First-principles data

SevenNet-0 (machine-learned potential) predicts that HgO2Sb [R-3m] (remark: doubtful: it relaxed to a cell whose proportions differ from the given one's by over 8%) has an incompressibility of 16 GPa.
PBE+D3(BJ) predicts that Mo3ReS8 [Imm2] (+1.5% uniaxial strain along [100]) has a mean atomic volume of 17 Å^3/atom.
MACE-MPA-0 (machine-learned potential) predicts that La2MnO6V [P4/mmm] has a mean atomic volume of 12 Å^3/atom.
DFT-PBE gives HfS6Zr2 [P-3m1] (-1.5% biaxial strain in the (0001) plane) a calculated energy gap of 0.0 eV.
DFT-PBEsol gives AgCuGa2Se4 [I-4] (-1% biaxial strain in the (001) plane) an ε_zz (z normal to the (001) plane) of 1.300 %.
MACE-MPA-0 (machine-learned potential) gives MnP-type FeAs [Pnma] (+2.4% biaxial strain in the (010) plane) an energy difference ΔE with respect to the unstrained lattice of 7.254 meV/atom and an average in-plane stress (tensile positive) of 3.666 GPa.
optB88-vdW predicts that SiTa [Fm-3m] (remark: without LO-TO splitting) has a top zone-centre optical mode of 348 cm⁻¹.
MACE-MPA-0 (machine-learned potential) gives Zr3Ti2O10 [I4/mmm] a lowest ω_opt(Γ) (< 0 if imaginary) of -159.4 cm⁻¹.
PET-OMat-S (machine-learned potential) predicts that Al4P2AsSb [Cm] has a Voigt–Reuss–Hill shear modulus of 38.89 GPa, a modulus of elasticity (Hill average) of 97.93 GPa, a Hill-averaged Poisson ratio of 0.259, a Vickers hardness H_V from an empirical formula of 5.873 GPa, a polycrystalline longitudinal sound velocity of 6.089 km s⁻¹ and a polycrystalline shear wave velocity of 3.473 km s⁻¹.
PBE+D3(BJ) gives HfS6SnZr [P3m1] (+1% biaxial strain in the (0001) plane) a calculated minimum direct band gap of 1.451 eV.
DFT-PBEsol predicts that Al8BC5 [R-3m] (+1.6% uniaxial strain along [0001]) has an energy difference ΔE with respect to the unstrained lattice of 2.561 meV/atom and a tension-positive uniaxial stress of 4.418 GPa.
DFT-PBEsol gives O6SnSr2Ti [Fm-3m] a lowest ω_opt(Γ) (< 0 if imaginary) of -138.1 cm⁻¹ and an average ε_∞ of 4.930.